Calculated properties

r2SCAN+rVV10 run on Al2O3(0001) (α phase, clean surface), surface Al atom (bonded to 3 O, and to C of the adsorbate; 0.7 Å above the adsorbate-free surface's top heavy atom) beside reacted SiHMe3 (split into C2H7Si (on Al and O) and CH3 (on Al)), coverage 0.73 per nm² (remark: other products may be lower) finished: shortest bond length Al-O = 1.73 Å, longest bond length Al-O = 1.93 Å, bond length Al-C (to the adsorbate) = 1.97 Å